Computed values

Task: estimate the Meep, on r²SCAN result for Zn3BaLi9 in C2/m.
Answer: polarization extinction ratio (PER) of the wire grid at 365 nm 12.8 dB and TM transmittance of the wire-grid polarizer at 365 nm 57 %

Q: What does Meep, on r²SCAN give for TiTe5 in Cmcm?
A: The polarization extinction ratio (PER) of the wire grid at 365 nm is 27.8 dB and the TM transmittance of the wire-grid polarizer at 365 nm is 65 %.

Task: estimate the Meep, on r²SCAN result for Fe2GdGe2 in I4/mmm.
Answer: polarization extinction ratio (PER) of the wire grid at 365 nm 25.2 dB and TM transmittance of the wire-grid polarizer at 365 nm 66 %

Q: What does Meep, on r²SCAN give for Zn3La2Ge6 in Cmcm?
A: The polarization extinction ratio (PER) of the wire grid at 365 nm is 37.3 dB and the TM transmittance of the wire-grid polarizer at 365 nm is 68 %.

Q: What does Meep, on r²SCAN+U with the gap of HSE06 give for Mn2VO5 in Pnma?
A: The polarization extinction ratio (PER) of the wire grid at 365 nm is 6.8 dB and the TM transmittance of the wire-grid polarizer at 365 nm is 84 %.

Task: estimate the Meep, on r²SCAN result for AuLaSb2 in P4/nmm.
Answer: polarization extinction ratio (PER) of the wire grid at 365 nm 28.0 dB and TM transmittance of the wire-grid polarizer at 365 nm 66 %

Task: estimate the Meep, on r²SCAN result for Ag2Se in P212121.
Answer: polarization extinction ratio (PER) of the wire grid at 365 nm 25.7 dB and TM transmittance of the wire-grid polarizer at 365 nm 66 %

Q: What does Meep, on r²SCAN give for Cu2HgSnTeS3 in Cm?
A: The polarization extinction ratio (PER) of the wire grid at 365 nm is 16.6 dB and the TM transmittance of the wire-grid polarizer at 365 nm is 73 %.

Task: estimate the Meep, on r²SCAN result for Sn3AuPd5 in P63/mcm.
Answer: polarization extinction ratio (PER) of the wire grid at 365 nm 20.4 dB and TM transmittance of the wire-grid polarizer at 365 nm 65 %

Q: What does Meep, on r²SCAN give for TaOsSr2O6 in C2/m?
A: The polarization extinction ratio (PER) of the wire grid at 365 nm is 8.1 dB and the TM transmittance of the wire-grid polarizer at 365 nm is 60 %.

Task: estimate the Meep, on r²SCAN result for Ag7Ir in Fm-3m.
Answer: polarization extinction ratio (PER) of the wire grid at 365 nm 19.3 dB and TM transmittance of the wire-grid polarizer at 365 nm 64 %

Task: estimate the Meep, on r²SCAN+rVV10 result for Sc5GeTe4 in I4/m.
Answer: polarization extinction ratio (PER) of the wire grid at 365 nm 20.4 dB and TM transmittance of the wire-grid polarizer at 365 nm 68 %

Task: estimate the Meep, on r²SCAN result for RhSc2B6 in Pbam.
Answer: polarization extinction ratio (PER) of the wire grid at 365 nm 29.9 dB and TM transmittance of the wire-grid polarizer at 365 nm 65 %

Q: What does Meep, on r²SCAN give for PrPdSb in P63/mmc?
A: The polarization extinction ratio (PER) of the wire grid at 365 nm is 29.6 dB and the TM transmittance of the wire-grid polarizer at 365 nm is 65 %.

Task: estimate the Meep, on r²SCAN+rVV10 result for InAlO2 in R-3m.
Answer: polarization extinction ratio (PER) of the wire grid at 365 nm 18.5 dB and TM transmittance of the wire-grid polarizer at 365 nm 64 %

Q: What does Meep, on r²SCAN+rVV10 give for V3Co in Pm-3n?
A: The polarization extinction ratio (PER) of the wire grid at 365 nm is 33.5 dB and the TM transmittance of the wire-grid polarizer at 365 nm is 67 %.

Q: What does Meep, on r²SCAN give for NbTe5 in Cmcm?
A: The polarization extinction ratio (PER) of the wire grid at 365 nm is 28.3 dB and the TM transmittance of the wire-grid polarizer at 365 nm is 65 %.

Task: estimate the Meep, on r²SCAN+rVV10 result for 1T-VSe2.
Answer: polarization extinction ratio (PER) of the wire grid at 365 nm 27.5 dB and TM transmittance of the wire-grid polarizer at 365 nm 66 %

Task: estimate the Meep, on r²SCAN result for Fe2YGe2 in I4/mmm.
Answer: polarization extinction ratio (PER) of the wire grid at 365 nm 24.4 dB and TM transmittance of the wire-grid polarizer at 365 nm 66 %

Task: estimate the Meep, on r²SCAN+rVV10 result for Sn4In2NiEr2 in Cmmm.
Answer: polarization extinction ratio (PER) of the wire grid at 365 nm 30.7 dB and TM transmittance of the wire-grid polarizer at 365 nm 68 %

Task: estimate the Meep, on r²SCAN result for Sr2Au6Zn3 in R-3c.
Answer: polarization extinction ratio (PER) of the wire grid at 365 nm 14.8 dB and TM transmittance of the wire-grid polarizer at 365 nm 59 %

Q: What does Meep, on r²SCAN give for CoSn2 in I4/mcm (gap: HSE06, wavelength: 365, period: 100, width: 30, height: 150)?
A: The polarization extinction ratio (PER) of the wire grid at 365 nm is 46.5 dB and the TM transmittance of the wire-grid polarizer at 365 nm is 60 %.

Task: estimate the Meep, on r²SCAN result for Ba3Ru2O9 in R-3c.
Answer: polarization extinction ratio (PER) of the wire grid at 365 nm 10.6 dB and TM transmittance of the wire-grid polarizer at 365 nm 71 %

Q: What does Meep, on r²SCAN give for Au2Sc in I4/mmm?
A: The polarization extinction ratio (PER) of the wire grid at 365 nm is 22.4 dB and the TM transmittance of the wire-grid polarizer at 365 nm is 66 %.